* tetragonal HfLiPd in No. 129: r2SCAN mean atomic volume 17 A^3/atom